DFT results

- ordered Cd0.5Hg0.5Te, thin (001)-oriented layer, thickness ≈ 12 Å, indices referred to the ordered cell, Se substituted for the outermost Te: HSE06 ionization potential 5.3 eV
- CKNSe(0 1 0) slab (Pbcm, orthorhombic), film thickness 13.4 Å: PBEsol ionization potential 5.6 eV
- Ba2HIO(1 0 0) slab (C2/m, monoclinic), film thickness 6.1 Å: r2SCAN ionization potential 5.2 eV
- ordered CdS0.4Te0.6(1 0 0) slab (Imm2, orthorhombic), film thickness 4.4 Å: r2SCAN ionization potential 5.9 eV
- MgO4SnZn2(0 1 0) slab (Cm, monoclinic), film thickness 5.0 Å: LDA ionization potential 5.0 eV
- Br5Cs2FRe(1 0 0) slab (I4mm, tetragonal), film thickness 14.9 Å: HSE06 (remark: not the ground state) ionization potential 6.6 eV
- NaClF2 (R-3m), (10-10) surface, 5.4 Å film: HSE06 ionization potential 7.6 eV
- ordered Ga0.2Al0.8P0.2Sb0.8(1 0 0) slab (Imm2, orthorhombic), film thickness 6.4 Å: PBEsol ionization potential 5.0 eV
- SnGe4Se2Te3 (R3m), (11-20) surface, 6.2 Å film: HSE12 (remark: doubtful: the cell's symmetry or starting geometry may have kept it from a lower structure) ionization potential 5.2 eV
- SrCaO2 (P4/mmm), (110) surface, 7.4 Å film: LDA ionization potential 3.5 eV
- BiS3Sb3Te3, free-standing 2D crystal: MS0 ionization potential 5.2 eV
- CdSe3Zn2 (P21/m, monoclinic), free-standing 2D crystal, 2 monolayers: rVV10 ionization potential 5.9 eV
- AgGeInO4(1 0 0) slab (I-4, tetragonal), film thickness 5.4 Å: HSE06 ionization potential 7.7 eV
- In2AlAs3 (Cmc21), (110) surface, 4.1 Å film: PBEsol ionization potential 5.5 eV
- SnTe2Zn (P63mc, hexagonal), free-standing 2D crystal, 2 monolayers: rVV10 (remark: doubtful) ionization potential 5.7 eV
- ordered Cd0.75Zn0.25S0.75Te0.25(0 1 0) slab (Cm, monoclinic), film thickness 6.2 Å: HISS ionization potential 6.7 eV
- HgZn4S3Se2 (Imm2), (100) surface, 3.9 Å film: r2SCAN ionization potential 5.9 eV
- AlH6LiRb2(1 1 0) slab (Fm-3m, cubic), film thickness 8.4 Å: HSE06 ionization potential 4.9 eV
- Br6Li2U(0 1 0) slab (C2/m, monoclinic), film thickness 11.7 Å: r2SCAN+SOC ionization potential 5.6 eV
- Cd3ZnS3Se (Cm), (010) surface, 10.2 Å film: HLE16 ionization potential 7.4 eV
- Ba2Se4Ti(1 0 0) slab (I4/mmm, tetragonal), film thickness 4.9 Å: PBEsol ionization potential 4.5 eV
- Br6CuPd (C2/m, monoclinic), free-standing 2D crystal, 2 monolayers: r2SCAN+D3(BJ) ionization potential 6.6 eV
- In2N3Sc(0 1 0) slab (Immm, orthorhombic), film thickness 11.6 Å: HSEsol ionization potential 4.6 eV
- MgCuP (F-43m), (110) surface, 10.2 Å film: optB88-vdW ionization potential 3.9 eV
- half-Heusler AsIrTi(1 1 0) slab (F-43m, cubic), film thickness 4.2 Å: HISS+SOC ionization potential 4.3 eV
- Al2In2NP3(11-20) slab (P3m1, trigonal), film thickness 7.7 Å: HSE12s ionization potential 5.9 eV
- ordered MoS0.5Te1.5 (C2/m, monoclinic), free-standing 2D crystal, 2 monolayers: rVV10 ionization potential 4.4 eV
- MgSn7O8 (Amm2), sheet, 1 layer: sX-LDA (remark: doubtful) ionization potential 5.6 eV
- FO7Ta3(0 1 0) slab (Cmmm, orthorhombic), film thickness 16.0 Å: LDA ionization potential 5.8 eV
- Cu2SiS3, (010) film, about 11 Å thick (on the ordered crystal's own axes), with O for the outermost S: HSEsol ionization potential 5.3 eV
- CsLaTe2(11-20) slab (R-3m, rhombohedral), film thickness 7.0 Å: PBEsol ionization potential 3.9 eV
- osmium ditelluride (OsTe2), thin (010)-oriented layer, thickness ~13 Å, S replacing the outermost Te atoms: r2SCAN ionization potential 5.0 eV